r2SCAN+rVV10 run on monoclinic Na₃CuSnSe₄ [P2₁/c, monoclinic], tin-119 Mössbauer spectra finished: isomer shift against CaSnO3 or SnO2 (Sn) = 1.58 mm/s, quadrupole splitting (Sn) = -0.21 mm/s, field gradient Vzz (Sn) = 2.43 ×10²¹ V/m², field gradient's asymmetry (Sn) = 0.59
r²SCAN run on rhombohedral Mg₁₂Ga₆Sn [R-3, rhombohedral], tin-119 Mössbauer spectra finished: isomer shift against CaSnO3 or SnO2 (Sn) = 2.06 mm/s, quadrupole splitting (Sn) = 0.19 mm/s, field gradient Vzz (Sn) = -2.35 ×10²¹ V/m², field gradient's asymmetry (Sn) = 0.00
r2SCAN+rVV10 run on monoclinic TiSnF₆ [P2/c, monoclinic], tin-119 Mössbauer spectra finished: isomer shift against CaSnO3 or SnO2 (Sn) = 3.85 mm/s, quadrupole splitting (Sn) = 1.36 mm/s, field gradient Vzz (Sn) = -15.9 ×10²¹ V/m², field gradient's asymmetry (Sn) = 0.45
r2SCAN+rVV10 run on monoclinic Sr₂InSnN [P2₁/m, monoclinic], tin-119 Mössbauer spectra finished: isomer shift against CaSnO3 or SnO2 (Sn) = 1.95 mm/s, quadrupole splitting (Sn) = 0.31 mm/s, field gradient Vzz (Sn) = -3.65 ×10²¹ V/m², field gradient's asymmetry (Sn) = 0.48
r²SCAN run on monoclinic CoGaSn [C2/m, monoclinic], tin-119 Mössbauer spectra finished: isomer shift against CaSnO3 or SnO2 (Sn) = 1.99 mm/s, quadrupole splitting (Sn) = 1.29 mm/s, field gradient Vzz (Sn) = -14.9 ×10²¹ V/m², field gradient's asymmetry (Sn) = 0.52
r²SCAN run on MgRuPtSn [Pmmm], 119Sn Mössbauer spectrum finished: isomer shift against CaSnO3 or SnO2 (Sn) = 1.28 mm/s, quadrupole splitting (Sn) = 0.96 mm/s, field gradient Vzz (Sn) = -11.4 ×10²¹ V/m², field gradient's asymmetry (Sn) = 0.31
r²SCAN run on rhombohedral CoIn₂SnO₆ [R3, rhombohedral], tin-119 Mössbauer spectra finished: isomer shift against CaSnO3 or SnO2 (Sn) = 0.27 mm/s, quadrupole splitting (Sn) = -0.21 mm/s, field gradient Vzz (Sn) = 2.58 ×10²¹ V/m², field gradient's asymmetry (Sn) = 0.00
r2SCAN+rVV10 run on MgIn4SnSe8 [R3m], 119Sn Mössbauer spectrum finished: isomer shift against CaSnO3 or SnO2 (Sn) = 3.62 mm/s, quadrupole splitting (Sn) = 0.14 mm/s, field gradient Vzz (Sn) = -1.69 ×10²¹ V/m², field gradient's asymmetry (Sn) = 0.00
r²SCAN run on tetragonal YPtCuSn₂ [I-4m2, tetragonal], tin-119 Mössbauer spectra finished: isomer shift against CaSnO3 or SnO2 (Sn) = 1.59 mm/s, quadrupole splitting (Sn) = -0.66 mm/s, field gradient Vzz (Sn) = 7.46 ×10²¹ V/m², field gradient's asymmetry (Sn) = 0.62
r²SCAN run on hexagonal Nb₄SnGeB₂ [P-6m2, hexagonal], tin-119 Mössbauer spectra finished: isomer shift against CaSnO3 or SnO2 (Sn) = 1.93 mm/s, quadrupole splitting (Sn) = 2.23 mm/s, field gradient Vzz (Sn) = -26.9 ×10²¹ V/m², field gradient's asymmetry (Sn) = 0.00
r²SCAN run on triclinic Mn₃Fe₂Sn(PO₄)₆ [P1, triclinic], tin-119 Mössbauer spectra finished: isomer shift against CaSnO3 or SnO2 (Sn) = -0.20 mm/s, quadrupole splitting (Sn) = 0.38 mm/s, field gradient Vzz (Sn) = -4.18 ×10²¹ V/m², field gradient's asymmetry (Sn) = 0.74
r²SCAN run on tetragonal Ca₂Rh₅Ga₂Sn [P4/mbm, tetragonal], tin-119 Mössbauer spectra finished: isomer shift against CaSnO3 or SnO2 (Sn) = 1.40 mm/s, quadrupole splitting (Sn) = -0.89 mm/s, field gradient Vzz (Sn) = 10.8 ×10²¹ V/m², field gradient's asymmetry (Sn) = 0.00
r²SCAN run on hexagonal Ag₃Ga₃Sn [P6₃/mmc, hexagonal], tin-119 Mössbauer spectra finished: isomer shift against CaSnO3 or SnO2 (Sn) = 2.38 mm/s, quadrupole splitting (Sn) = 0.31 mm/s, field gradient Vzz (Sn) = -3.70 ×10²¹ V/m², field gradient's asymmetry (Sn) = 0.00
r²SCAN run on Sr4Au3Sn [Pmm2], 119Sn Mössbauer spectrum finished: isomer shift against CaSnO3 or SnO2 (Sn) = 2.07 mm/s, quadrupole splitting (Sn) = -0.53 mm/s, field gradient Vzz (Sn) = 6.16 ×10²¹ V/m², field gradient's asymmetry (Sn) = 0.47
r²SCAN run on hexagonal LaRhPdSn [P-6m2, hexagonal], tin-119 Mössbauer spectra finished: isomer shift against CaSnO3 or SnO2 (Sn) = 1.66 mm/s, quadrupole splitting (Sn) = -1.39 mm/s, field gradient Vzz (Sn) = 16.8 ×10²¹ V/m², field gradient's asymmetry (Sn) = 0.00
r²SCAN run on Sc6PtSn2 [P-62m], 119Sn Mössbauer spectrum finished: isomer shift against CaSnO3 or SnO2 (Sn) = 1.78 mm/s, quadrupole splitting (Sn) = -0.97 mm/s, field gradient Vzz (Sn) = 11.7 ×10²¹ V/m², field gradient's asymmetry (Sn) = 0.00